Calculated properties

Within DFT-r2SCAN, tetragonal Mg₁₅Ni₂ in I4/mmm, no. 139 is found to have an energy relative to competing phases of 25 meV atom⁻¹ and a N(E_F) of 0.34 per eV per atom.

tetragonal CsRhAuAs in P4/nmm, no. 129 was studied in DFT-r2SCAN, where its energy relative to competing phases equals 39 meV atom⁻¹ and its N(E_F) equals 0.27 per eV per atom.